First-principles data

## CaNiSi2 in P63/mmc, #194
HISS results
density of states within about 0.2 eV of the Fermi level: 0.225 states/eV per atom

## ScTeSe4 in C2/m, #12, 2D form, 1 layer
HSE12s+SOC results
calculated band gap: 0.00 eV

## Mg2Rh in Cmcm, #63
vdW-DF3-opt1 results
density of states within about 0.2 eV of the Fermi level: 0.284 states/eV per atom

## β-Na2ThF6, (10-10) face, 15.6 Å film
PBEsol results
electron affinity: 1.31 eV